ωB97M-V/SMD//B3LYP-D4 predicts that the aqueous-phase scission of the Si-O linkage by HF₂⁻ in the Si(CH₃)(OH)₂-OSiH₃ cluster representing an organosilicate low-κ dielectric (plus 6 explicit H2O, etchant conc. 1 M, proceeding associatively) (remark: this method missed its lab check) has a Gibbs free energy of the reactant complex relative to the separated reactants at 25 °C of 23.7 kJ/mol, a ΔG of TS1 for Si-F bond formation at 25 °C with respect to the separate reactants of 65.4 kJ/mol, a free energy of the adduct intermediate relative to the isolated reactants at 25 °C of 51.9 kJ/mol, a Gibbs energy of the Si–O cleavage/H-transfer transition state TS2 at 25 °C relative to the reactants at infinite separation of 59.8 kJ/mol and a Gibbs free energy change from the separated reactants to the product complex at 25 °C of 12.3 kJ/mol.
HSE06 predicts that near-interface Ge dangling bond (back bonds: 2 Ge, 1 O) in Al₂O₃ on Ge(001) (0.3 Å into the Ge from interface 2, the lower (001) face of Ge against Al2O3, total charge 0, reaction: Ge• + HF → Ge-F + H) (remark: one path at one site in one model; not checked against measurements) has a total-energy change from separated reactants to separated products of 1.83 eV.
r2SCAN+rVV10 with PBEsol's Born charges and ε∞ predicts that rutile TiO2 with 1 Er for Ti and 1 Ta for Ti in 16 formula units (lowest arrangement found, stress-free, space group Cm, the ideal rutile cell's axes a ≤ b, single domain at 0 K and fixed strain) (remark: this method missed its lab check; the rutile cell can't hold a distortion that may lower it; functionals disagree on how polar it is; the cell is polar, so this may be a frozen ferroelectric's response; undoped rutile TiO2 comes out much too soft) has an ε_r along b between E = −1 and +1 MV/cm of 233, a field-induced polarization at 1 MV/cm along the b axis, for the stiffer field polarity of 20.42 μC cm⁻², a stored energy density at 1 MV/cm along the b axis for the stiffer field polarity of 8.16 J/cm³, an induced polarisation along the b axis at 1 MV/cm (softer polarity) of 20.65 μC cm⁻² and a b-axis energy storage density (ESD) at 1 MV/cm in the softer sense of 8.11 J/cm³.
r2SCAN+rVV10 predicts that an isolated Mg adatom at the B-type step (triangular microfacet) on Al(111) has a d(Al)_min at the bottom of the step of 2.88 Å and an absolute Hirshfeld spin moment at the foot of the step of 0.00 Bohr magnetons.
r²SCAN predicts that C on O's site next to Ga on Al's site in α-Al2O3 (space group R-3c) (charge +2) has a net atomic charge from Bader analysis for one O atom 2.1 Å from the center of the defect of -1.40 e, a net atomic charge from Bader analysis for one O atom 2.2 Å from the center of the defect of -1.39 e, a net atomic charge from Bader analysis for one Al atom 2.4 Å from the center of the defect of 2.49 e, a mean Bader charge on 2 O atoms at 2.4 Å from the defect centre of -1.59 e, a net atomic charge from Bader analysis for one O atom 2.5 Å from the center of the defect of -1.61 e and a mean Bader charge on 2 Al atoms at 2.6 Å from the defect centre of 2.50 e.
r²SCAN predicts that cadmium diffusing by the vacancy mechanism in TiSi₂ (space group No. 63) (substituting for Si, with an Si vacancy partner, cell setting a < c < b, rich conditions bounded by the elemental phases or by spontaneous vacancy formation, other compounds neglected) (remark: this method missed its lab check; diffusion in real samples may be far faster) has an activation energy of diffusion with equilibrium vacancies, Ti-rich of 0.86 eV and an activation energy of diffusion with equilibrium vacancies, Si-rich of 1.57 eV.
TASK on r2SCAN geometries gives bulk InN (P63mc) in which carbon occupies 6.25% of the indium positions (impurity density 2.0×10²¹ cm⁻³) (neutral dopants repeated periodically, r2SCAN lattice constants of the undoped host, site symmetry m (C_s), SOC neglected) (remark: not checked against measurements; the host is distorted throughout the cell) a Bloch character of the unfolded band at the Fermi energy of 57 %, a proportion of the band's wavefunction weight on C sites at E = E_F of 5.0 % and a contribution of the replaced host atom to the band at the Fermi surface before doping of 2.4 %.
rev-vdW-DF2 predicts that the reaction Zr(CH3)2* → Zr(CH3)* + CH3* on Al-terminated D023-ZrAl3(110) (remark: the saddle has no imaginary mode on a rigid slab) has a d(Zr–C) at the transition state for the bond being cleaved of 4.20 Å, a net Bader charge of the adsorbate at the transition state of -0.11 e and a ZPE correction to the forward barrier of -0.04 eV.
DD-PBE0 on HSE06 geometries gives the gallium–gallium complex (Ga_Ge–Ga_Ge) in argutite (GeO₂) (charge 0, spin 1, about Cs symmetry, nucleus: O with 1 Ge at 1.93 Å and 2 Ga at 2.04 to 2.06 Å, with the most spin) an isotropic hyperfine parameter a for ¹⁷O of -26.7 MHz, a ¹⁷O dipolar hyperfine coupling T (A∥ = a_iso + 2T) of -65.0 MHz, a ¹⁷O quadrupole coupling constant of -12.7 MHz and a spin density integrated over the atom's Voronoi cell of 0.859 electrons.
r2SCAN+rVV10//rev-vdW-DF2 predicts that the SiH₂I₂* → SiH₂I* + I* step on Ni-terminated δ-Ni₂Si (100) (indexed with b < a < c) bearing a precoverage of 22.9 Ni per square nanometre (1.05 nm² surface supercell) (remark: the same calculation in rev-vdW-DF2 missed its lab check on clean surfaces' barriers; may include the slab's own magnetism; an adsorbed state may be short-lived; the saddle is mainly another motion than the bond's breaking; further bonds break past the saddle) has a reverse activation barrier from the separately adsorbed products of 2.85 eV.
HISS gives N on O's site next to Sn on Ga's site in InGaZnO4 (space group P2/m) (with its cations ordered, on the O site with 2 Ga + 2 Zn neighbours at a mean 2.03 Å, net spin 1 μB at charge +3 and 0 μB at charge +2) (remark: one charge is never the lowest (negative U); the pair isn't bound at some charges; such values missed their lab check) a relaxation energy in charge state +3, from the equilibrium geometry of charge state +2 of 1.41 eV, a S (q = +3, from the q = +2 geometry) of 46, an effective harmonic phonon energy of the q = +3 potential energy curve in the +3/+2 configuration coordinate diagram of 27 meV, a relaxation energy in charge state +2, from the equilibrium geometry of charge state +3 of 1.58 eV, a S (q = +2, from the q = +3 geometry) of 43 and an effective harmonic phonon energy of the q = +2 potential energy curve in the +3/+2 configuration coordinate diagram of 33 meV.
LAK ΔSCF on r2SCAN geometries gives an In atom (neighbours O at 2.09, 2.14, 2.19 and 2.30 Å; H at 1.75 Å; nearest metal Zn at 3.22 Å; 1.75 Å from the defect) at an O vacancy holding two H (charge 0; as two H on metals; the missing O was bonded to 3 In; nearest metals In at 2.0 Å, In at 2.3 Å, In at 2.5 Å, Zn at 2.9 Å and In at 3.4 Å) in amorphous oxide of In and Zn in the atomic ratio 5:1 (remark: not checked against measurements; a learned potential made the glass) an E_B(In 3d) − ⟨E_B(In 3d, defect-free film)⟩ of 0.13 eV.